Simulation summary

amorphous phase of In-Ga-Zn-O with 5:1:6 cation stoichiometry, In atom (neighbours O at 2.11, 2.12, 2.13, 2.15 and 2.25 Å; nearest metal Zn at 2.99 Å; 2.02 Å from the defect) at an O vacancy holding one H (charge 0; as H on metal; the missing O was bonded to 2 In and 2 Zn; nearest metals In at 1.8 Å, In at 2.0 Å, In at 2.5 Å, Zn at 2.5 Å and Zn at 2.8 Å) | HSE06 on r2SCAN geometries (remark: not checked against measurements; a learned potential made the glass; it may ionize in a larger cell; this method's Ga and In couplings were 30 to 70% too small in two measured radicals; the isotropic part lacks core polarization; this form is never the stable one in HSE06) | ¹¹⁵In Fermi contact hyperfine coupling 832 MHz | ¹¹⁵In HFCC (smallest-magnitude principal component) 789 MHz | principal hyperfine parameter A_ii of ¹¹⁵In (second largest in magnitude) 792 MHz | ¹¹⁵In hyperfine coupling tensor principal component (largest in magnitude) 915 MHz
amorphous In-Ga-Zn oxide (In:Ga:Zn = 1:1:4), In atom (neighbours O at 2.10, 2.14, 2.15, 2.16 and 2.36 Å; nearest metal In at 3.23 Å; 3.93 Å from the defect) at an O vacancy holding one H (charge 0; as H on metal; the missing O was bonded to 2 In and 2 Zn; nearest metals In at 1.9 Å, In at 2.2 Å, Zn at 2.3 Å, Zn at 2.5 Å and In at 3.5 Å) | LAK on r2SCAN geometries (remark: not checked against measurements; a learned potential made the glass; it may ionize in a larger cell; the isotropic part lacks core polarization; this form is never the stable one in HSE06) | ¹¹⁵In Fermi contact hyperfine coupling 42.3 MHz | ¹¹⁵In HFCC (smallest-magnitude principal component) 41.0 MHz | principal hyperfine parameter A_ii of ¹¹⁵In (second largest in magnitude) 41.2 MHz | ¹¹⁵In hyperfine coupling tensor principal component (largest in magnitude) 44.7 MHz
amorphous In-Zn oxide (In:Zn = 1:2), In atom (neighbours O at 2.06, 2.09, 2.10, 2.10 and 2.32 Å; nearest metal Zn at 2.85 Å; 2.62 Å from the defect) at interstitial H (charge 0; as H on metal; nearest metals Zn at 2.2 Å, In at 2.5 Å, In at 2.6 Å, In at 2.9 Å and Zn at 3.0 Å) | LAK on r2SCAN geometries (remark: a learned potential made the glass; the structure isn't a minimum in HSE06; the isotropic part lacks core polarization; this form is never the stable one in HSE06) | ¹¹⁵In Fermi contact hyperfine coupling -74.5 MHz | ¹¹⁵In HFCC (smallest-magnitude principal component) -73.1 MHz | principal hyperfine parameter A_ii of ¹¹⁵In (second largest in magnitude) -74.5 MHz | ¹¹⁵In hyperfine coupling tensor principal component (largest in magnitude) -76.0 MHz
amorphous InZnO_x (In/Zn = 5/1), In atom (neighbours O at 2.05, 2.09, 2.11, 2.18 and 2.23 Å; nearest metal In at 3.26 Å; 2.74 Å from the defect) at an O vacancy (charge +1; the missing O was bonded to 3 In and 1 Zn; nearest metals In at 1.7 Å, Zn at 2.4 Å, In at 2.7 Å, In at 2.9 Å and In at 2.9 Å) | LAK on r2SCAN geometries (remark: not checked against measurements; a learned potential made the glass; it may ionize in a larger cell; the isotropic part lacks core polarization; this form is never the stable one in HSE06) | ¹¹⁵In Fermi contact hyperfine coupling 224 MHz | ¹¹⁵In HFCC (smallest-magnitude principal component) 213 MHz | principal hyperfine parameter A_ii of ¹¹⁵In (second largest in magnitude) 215 MHz | ¹¹⁵In hyperfine coupling tensor principal component (largest in magnitude) 244 MHz
InGaZnO₄ in a low-density amorphous state at 4.75 g/cm³, In atom (neighbours O at 2.01, 2.03, 2.07 and 2.10 Å; nearest metal Ga at 3.30 Å; 4.75 Å from the defect) at an O vacancy holding one H (charge 0; as H on metal; the missing O was bonded to 2 In and 1 Ga; nearest metals Ga at 1.7 Å, In at 2.7 Å, Zn at 3.3 Å, Ga at 3.3 Å and In at 3.4 Å) | HSE06 on r2SCAN geometries (remark: not checked against measurements; a learned potential made the glass; this method's Ga and In couplings were 30 to 70% too small in two measured radicals; the isotropic part lacks core polarization) | ¹¹⁵In Fermi contact hyperfine coupling 53.4 MHz | ¹¹⁵In HFCC (smallest-magnitude principal component) 52.4 MHz | principal hyperfine parameter A_ii of ¹¹⁵In (second largest in magnitude) 52.9 MHz | ¹¹⁵In hyperfine coupling tensor principal component (largest in magnitude) 54.8 MHz
amorphous In-Zn oxide (In:Zn = 1:3), In atom (neighbours O at 2.06, 2.07, 2.17, 2.27, 2.36 and 2.46 Å; nearest metal Zn at 3.17 Å; 3.31 Å from the defect) at interstitial H (charge 0; as H on metal; nearest metals Zn at 1.7 Å, Zn at 2.1 Å, Zn at 2.8 Å, Zn at 3.0 Å and Zn at 3.1 Å) | HSE06 on r2SCAN geometries (remark: a learned potential made the glass; the structure isn't a minimum in HSE06; this method's Ga and In couplings were 30 to 70% too small in two measured radicals; the isotropic part lacks core polarization; this form is never the stable one in HSE06) | ¹¹⁵In Fermi contact hyperfine coupling -25.4 MHz | ¹¹⁵In HFCC (smallest-magnitude principal component) -25.1 MHz | principal hyperfine parameter A_ii of ¹¹⁵In (second largest in magnitude) -25.4 MHz | ¹¹⁵In hyperfine coupling tensor principal component (largest in magnitude) -25.8 MHz
amorphous phase of In-Ga-Zn-O with 1:3:6 cation stoichiometry, In atom (neighbours O at 2.09, 2.11, 2.13, 2.16 and 2.27 Å; nearest metal Ga at 2.94 Å; 3.9 Å from the defect) at an O vacancy (charge +1; the missing O was bonded to 2 Ga and 1 Zn; nearest metals Ga at 1.5 Å, Ga at 1.6 Å, Zn at 3.0 Å, Zn at 3.1 Å and Zn at 3.5 Å) | HSE06 on r2SCAN geometries (remark: not checked against measurements; a learned potential made the glass; this method's Ga and In couplings were 30 to 70% too small in two measured radicals; the isotropic part lacks core polarization; this form is never the stable one in HSE06) | ¹¹⁵In Fermi contact hyperfine coupling 132 MHz | ¹¹⁵In HFCC (smallest-magnitude principal component) 129 MHz | principal hyperfine parameter A_ii of ¹¹⁵In (second largest in magnitude) 129 MHz | ¹¹⁵In hyperfine coupling tensor principal component (largest in magnitude) 137 MHz
amorphous InGaO_x (In/Ga = 3/1), In atom (neighbours O at 2.02, 2.10, 2.20, 2.21 and 2.26 Å; nearest metal Ga at 3.16 Å; 2.41 Å from the defect) at an O vacancy (charge +1; the missing O was bonded to 3 In and 1 Ga; nearest metals Ga at 1.9 Å, In at 2.1 Å, In at 2.4 Å, In at 2.5 Å and In at 3.7 Å) | HSE06 on r2SCAN geometries (remark: not checked against measurements; a learned potential made the glass; this method's Ga and In couplings were 30 to 70% too small in two measured radicals; the isotropic part lacks core polarization; this form is never the stable one in HSE06) | ¹¹⁵In Fermi contact hyperfine coupling 79.3 MHz | ¹¹⁵In HFCC (smallest-magnitude principal component) 74.2 MHz | principal hyperfine parameter A_ii of ¹¹⁵In (second largest in magnitude) 75.9 MHz | ¹¹⁵In hyperfine coupling tensor principal component (largest in magnitude) 87.8 MHz
amorphous phase of In-Ga-Zn-O with 4:2:3 cation stoichiometry, In atom (neighbours O at 2.10, 2.11, 2.13, 2.24 and 2.25 Å; nearest metal Zn at 3.06 Å; 2.46 Å from the defect) at an O vacancy (charge +1; the missing O was bonded to 1 In, 1 Ga and 1 Zn; nearest metals Ga at 1.9 Å, Zn at 2.4 Å, In at 2.5 Å, Zn at 2.9 Å and In at 3.5 Å) | LAK on r2SCAN geometries (remark: not checked against measurements; a learned potential made the glass; it may ionize in a larger cell; the isotropic part lacks core polarization; this form is never the stable one in HSE06) | ¹¹⁵In Fermi contact hyperfine coupling 92.0 MHz | ¹¹⁵In HFCC (smallest-magnitude principal component) 88.0 MHz | principal hyperfine parameter A_ii of ¹¹⁵In (second largest in magnitude) 89.0 MHz | ¹¹⁵In hyperfine coupling tensor principal component (largest in magnitude) 100 MHz
amorphous phase of In-Ga-Zn-O with 1:2:1 cation stoichiometry, In atom (neighbours O at 2.08, 2.20, 2.23 and 2.31 Å; nearest metal Ga at 2.91 Å; 1.47 Å from the defect) with the most spin in its sphere at an O vacancy holding one H (charge 0; as H on metal; the missing O was bonded to 1 In and 2 Ga; nearest metals In at 1.5 Å, Ga at 1.8 Å, Zn at 2.3 Å, Ga at 2.8 Å and Zn at 3.7 Å) | HSE06 on r2SCAN geometries (remark: not checked against measurements; a learned potential made the glass; this method's Ga and In couplings were 30 to 70% too small in two measured radicals; the isotropic part lacks core polarization; this form is never the stable one in HSE06) | ¹¹⁵In Fermi contact hyperfine coupling 3242 MHz | ¹¹⁵In HFCC (smallest-magnitude principal component) 3152 MHz | principal hyperfine parameter A_ii of ¹¹⁵In (second largest in magnitude) 3161 MHz | ¹¹⁵In hyperfine coupling tensor principal component (largest in magnitude) 3412 MHz
amorphous phase of In-Ga-Zn-O with 2:1:1 cation stoichiometry, In atom (neighbours O at 2.05, 2.05, 2.10, 2.17 and 2.35 Å; nearest metal In at 3.29 Å; 4.83 Å from the defect) at an O vacancy (charge +1; the missing O was bonded to 3 In and 1 Ga; nearest metals In at 1.9 Å, Ga at 2.2 Å, In at 2.7 Å, In at 3.4 Å and In at 3.6 Å) | LAK on r2SCAN geometries (remark: not checked against measurements; a learned potential made the glass; the isotropic part lacks core polarization; this form is never the stable one in HSE06) | ¹¹⁵In Fermi contact hyperfine coupling 127 MHz | ¹¹⁵In HFCC (smallest-magnitude principal component) 123 MHz | principal hyperfine parameter A_ii of ¹¹⁵In (second largest in magnitude) 123 MHz | ¹¹⁵In hyperfine coupling tensor principal component (largest in magnitude) 137 MHz
amorphous In-Ga oxide (In:Ga = 1:1), In atom (neighbours O at 2.06, 2.07, 2.10 and 2.12 Å; nearest metal Ga at 3.18 Å; 2.13 Å from the defect) at an O vacancy (charge +1; the missing O was bonded to 2 In and 1 Ga; nearest metals Ga at 2.0 Å, In at 2.1 Å, In at 2.2 Å, Ga at 3.7 Å and In at 3.7 Å) | HSE06 on r2SCAN geometries (remark: not checked against measurements; a learned potential made the glass; this method's Ga and In couplings were 30 to 70% too small in two measured radicals; the isotropic part lacks core polarization; this form is never the stable one in HSE06) | ¹¹⁵In Fermi contact hyperfine coupling 1002 MHz | ¹¹⁵In HFCC (smallest-magnitude principal component) 973 MHz | principal hyperfine parameter A_ii of ¹¹⁵In (second largest in magnitude) 978 MHz | ¹¹⁵In hyperfine coupling tensor principal component (largest in magnitude) 1057 MHz
amorphous InGaO_x (In/Ga = 2/1), In atom (neighbours O at 2.08, 2.08, 2.14, 2.23 and 2.24 Å; nearest metal Ga at 2.93 Å; 4.87 Å from the defect) at an O vacancy (charge +1; the missing O was bonded to 4 In; nearest metals In at 2.1 Å, In at 2.2 Å, In at 2.3 Å, In at 2.7 Å and Ga at 3.6 Å) | LAK on r2SCAN geometries (remark: not checked against measurements; a learned potential made the glass; the isotropic part lacks core polarization; this form is never the stable one in HSE06) | ¹¹⁵In Fermi contact hyperfine coupling 75.5 MHz | ¹¹⁵In HFCC (smallest-magnitude principal component) 72.7 MHz | principal hyperfine parameter A_ii of ¹¹⁵In (second largest in magnitude) 72.9 MHz | ¹¹⁵In hyperfine coupling tensor principal component (largest in magnitude) 81.0 MHz
amorphous In-Ga-Zn oxide (In:Ga:Zn = 4:1:1), In atom (neighbours O at 2.04, 2.08, 2.15, 2.17 and 2.19 Å; nearest metal Ga at 2.99 Å; 4.38 Å from the defect) at an O vacancy holding one H (charge 0; as H on metal; the missing O was bonded to 2 In, 1 Ga and 1 Zn; nearest metals Zn at 1.9 Å, In at 1.9 Å, Zn at 2.7 Å, In at 2.7 Å and In at 3.5 Å) | LAK on r2SCAN geometries (remark: not checked against measurements; a learned potential made the glass; it may ionize in a larger cell; the isotropic part lacks core polarization; this form is never the stable one in HSE06) | ¹¹⁵In Fermi contact hyperfine coupling 54.9 MHz | ¹¹⁵In HFCC (smallest-magnitude principal component) 53.5 MHz | principal hyperfine parameter A_ii of ¹¹⁵In (second largest in magnitude) 53.7 MHz | ¹¹⁵In hyperfine coupling tensor principal component (largest in magnitude) 57.5 MHz
amorphous phase of In-Ga-Zn-O with 2:1:3 cation stoichiometry, In atom (neighbours O at 2.05, 2.09, 2.16, 2.32 and 2.39 Å; nearest metal Zn at 2.77 Å; 2.05 Å from the defect) at an O vacancy (charge +1; the missing O was bonded to 3 In and 1 Zn; nearest metals Zn at 1.9 Å, In at 2.1 Å, In at 2.6 Å, In at 2.6 Å and In at 3.2 Å) | HSE06 on r2SCAN geometries (remark: not checked against measurements; a learned potential made the glass; it may ionize in a larger cell; this method's Ga and In couplings were 30 to 70% too small in two measured radicals; the isotropic part lacks core polarization; this form is never the stable one in HSE06) | ¹¹⁵In Fermi contact hyperfine coupling 1392 MHz | ¹¹⁵In HFCC (smallest-magnitude principal component) 1307 MHz | principal hyperfine parameter A_ii of ¹¹⁵In (second largest in magnitude) 1313 MHz | ¹¹⁵In hyperfine coupling tensor principal component (largest in magnitude) 1555 MHz
amorphous phase of In-Ga-Zn-O with 2:3:1 cation stoichiometry, In atom (neighbours O at 2.14, 2.14, 2.14, 2.22, 2.24 and 2.32 Å; nearest metal Zn at 3.17 Å; 4.65 Å from the defect) at an O vacancy (charge +1; the missing O was bonded to 1 In, 1 Ga and 1 Zn; nearest metals Ga at 1.7 Å, Zn at 2.0 Å, In at 2.1 Å, In at 3.2 Å and Zn at 3.5 Å) | r²SCAN (remark: not checked against measurements; a learned potential made the glass; this method's Ga and In couplings were 30 to 70% too small in two measured radicals; the isotropic part lacks core polarization; this form is never the stable one in HSE06) | ¹¹⁵In Fermi contact hyperfine coupling 65.0 MHz | ¹¹⁵In HFCC (smallest-magnitude principal component) 63.8 MHz | principal hyperfine parameter A_ii of ¹¹⁵In (second largest in magnitude) 63.9 MHz | ¹¹⁵In hyperfine coupling tensor principal component (largest in magnitude) 67.3 MHz
amorphous phase of In-Ga-Zn-O with 1:1:2 cation stoichiometry, In atom (neighbours O at 2.08, 2.12, 2.12 and 2.18 Å; nearest metal Zn at 2.81 Å; 1.96 Å from the defect) with the most spin in its sphere at an O vacancy (charge +1; the missing O was bonded to 3 In and 1 Zn; nearest metals In at 2.0 Å, Zn at 2.0 Å, In at 2.4 Å, In at 2.8 Å and Zn at 3.7 Å) | LAK on r2SCAN geometries (remark: not checked against measurements; a learned potential made the glass; the isotropic part lacks core polarization; this form is never the stable one in HSE06) | ¹¹⁵In Fermi contact hyperfine coupling 2277 MHz | ¹¹⁵In HFCC (smallest-magnitude principal component) 2210 MHz | principal hyperfine parameter A_ii of ¹¹⁵In (second largest in magnitude) 2215 MHz | ¹¹⁵In hyperfine coupling tensor principal component (largest in magnitude) 2406 MHz
amorphous InZnO_x (In/Zn = 1/1), In atom (neighbours O at 2.07, 2.11, 2.16, 2.16 and 2.25 Å; nearest metal Zn at 2.91 Å; 5.29 Å from the defect) at an O vacancy (charge +1; the missing O was bonded to 2 In and 3 Zn; nearest metals Zn at 1.9 Å, In at 2.2 Å, Zn at 2.4 Å, Zn at 2.6 Å and In at 2.6 Å) | LAK on r2SCAN geometries (remark: not checked against measurements; a learned potential made the glass; it may ionize in a larger cell; the isotropic part lacks core polarization; this form is never the stable one in HSE06) | ¹¹⁵In Fermi contact hyperfine coupling 85.0 MHz | ¹¹⁵In HFCC (smallest-magnitude principal component) 81.0 MHz | principal hyperfine parameter A_ii of ¹¹⁵In (second largest in magnitude) 82.0 MHz | ¹¹⁵In hyperfine coupling tensor principal component (largest in magnitude) 91.0 MHz
amorphous In-Ga-Zn oxide (In:Ga:Zn = 3:1:1), In atom (neighbours O at 2.10, 2.11, 2.21, 2.23 and 2.36 Å; nearest metal Ga at 3.10 Å; 1.71 Å from the defect) at an O vacancy (charge +1; the missing O was bonded to 2 In and 1 Ga; nearest metals In at 1.7 Å, Ga at 2.0 Å, In at 2.3 Å, In at 3.0 Å and In at 3.4 Å) | HSE06 on r2SCAN geometries (remark: not checked against measurements; a learned potential made the glass; it may ionize in a larger cell; this method's Ga and In couplings were 30 to 70% too small in two measured radicals; the isotropic part lacks core polarization; this form is never the stable one in HSE06) | ¹¹⁵In Fermi contact hyperfine coupling 1766 MHz | ¹¹⁵In HFCC (smallest-magnitude principal component) 1717 MHz | principal hyperfine parameter A_ii of ¹¹⁵In (second largest in magnitude) 1718 MHz | ¹¹⁵In hyperfine coupling tensor principal component (largest in magnitude) 1864 MHz
amorphous In-Ga-Zn oxide (In:Ga:Zn = 1:3:2), In atom (neighbours O at 2.10, 2.10, 2.23, 2.24, 2.40 and 2.44 Å; nearest metal Ga at 3.07 Å; 3.75 Å from the defect) at an O vacancy (charge +1; the missing O was bonded to 1 In and 3 Ga; nearest metals Ga at 1.6 Å, Ga at 1.8 Å, Ga at 2.3 Å, In at 2.4 Å and Ga at 3.2 Å) | r²SCAN (remark: not checked against measurements; a learned potential made the glass; this method's Ga and In couplings were 30 to 70% too small in two measured radicals; the isotropic part lacks core polarization; this form is never the stable one in HSE06) | ¹¹⁵In Fermi contact hyperfine coupling 59.2 MHz | ¹¹⁵In HFCC (smallest-magnitude principal component) 58.4 MHz | principal hyperfine parameter A_ii of ¹¹⁵In (second largest in magnitude) 58.5 MHz | ¹¹⁵In hyperfine coupling tensor principal component (largest in magnitude) 60.8 MHz
amorphous In-Zn oxide (In:Zn = 2:1), In atom (neighbours O at 2.05, 2.13, 2.13, 2.13 and 2.20 Å; nearest metal In at 3.24 Å; 4.84 Å from the defect) at an O vacancy (charge +1; the missing O was bonded to 3 In and 1 Zn; nearest metals In at 1.8 Å, In at 2.2 Å, Zn at 2.2 Å, In at 2.8 Å and In at 3.6 Å) | HSE06 on r2SCAN geometries (remark: not checked against measurements; a learned potential made the glass; it may ionize in a larger cell; this method's Ga and In couplings were 30 to 70% too small in two measured radicals; the isotropic part lacks core polarization; this form is never the stable one in HSE06) | ¹¹⁵In Fermi contact hyperfine coupling 84.0 MHz | ¹¹⁵In HFCC (smallest-magnitude principal component) 82.0 MHz | principal hyperfine parameter A_ii of ¹¹⁵In (second largest in magnitude) 82.0 MHz | ¹¹⁵In hyperfine coupling tensor principal component (largest in magnitude) 89.0 MHz
amorphous phase of In-Ga-Zn-O with 3:1:2 cation stoichiometry, In atom (neighbours O at 2.15, 2.17, 2.17, 2.21, 2.24 and 2.31 Å; nearest metal Zn at 3.14 Å; 4.86 Å from the defect) at an O vacancy (charge +1; the missing O was bonded to 2 In and 1 Ga; nearest metals Ga at 1.7 Å, In at 2.2 Å, In at 2.4 Å, Ga at 3.2 Å and Zn at 3.4 Å) | LAK on r2SCAN geometries (remark: not checked against measurements; a learned potential made the glass; it may ionize in a larger cell; the isotropic part lacks core polarization; this form is never the stable one in HSE06) | ¹¹⁵In Fermi contact hyperfine coupling 52.7 MHz | ¹¹⁵In HFCC (smallest-magnitude principal component) 51.0 MHz | principal hyperfine parameter A_ii of ¹¹⁵In (second largest in magnitude) 51.3 MHz | ¹¹⁵In hyperfine coupling tensor principal component (largest in magnitude) 56.0 MHz
amorphous In-Ga-Zn oxide (In:Ga:Zn = 2:1:2), In atom (neighbours O at 2.04, 2.13, 2.14, 2.17 and 2.33 Å; nearest metal Ga at 3.22 Å; 5.02 Å from the defect) at an O vacancy (charge +1; the missing O was bonded to 1 In and 2 Ga; nearest metals Ga at 1.7 Å, Ga at 1.9 Å, In at 2.6 Å, Ga at 3.1 Å and Zn at 3.4 Å) | LAK on r2SCAN geometries (remark: not checked against measurements; a learned potential made the glass; the isotropic part lacks core polarization; this form is never the stable one in HSE06) | ¹¹⁵In Fermi contact hyperfine coupling 51.5 MHz | ¹¹⁵In HFCC (smallest-magnitude principal component) 48.0 MHz | principal hyperfine parameter A_ii of ¹¹⁵In (second largest in magnitude) 48.1 MHz | ¹¹⁵In hyperfine coupling tensor principal component (largest in magnitude) 58.5 MHz
amorphous phase of In-Ga-Zn-O with 3:2:1 cation stoichiometry, In atom (neighbours O at 2.08, 2.12, 2.13 and 2.22 Å; nearest metal Ga at 2.95 Å; 5.17 Å from the defect) at an O vacancy (charge +1; the missing O was bonded to 1 In, 1 Ga and 1 Zn; nearest metals Zn at 2.1 Å, In at 2.4 Å, Ga at 2.4 Å, Ga at 2.6 Å and Zn at 3.2 Å) | HSE06 on r2SCAN geometries (remark: not checked against measurements; a learned potential made the glass; this method's Ga and In couplings were 30 to 70% too small in two measured radicals; the isotropic part lacks core polarization; this form is never the stable one in HSE06) | ¹¹⁵In Fermi contact hyperfine coupling 1291 MHz | ¹¹⁵In HFCC (smallest-magnitude principal component) 1229 MHz | principal hyperfine parameter A_ii of ¹¹⁵In (second largest in magnitude) 1231 MHz | ¹¹⁵In hyperfine coupling tensor principal component (largest in magnitude) 1414 MHz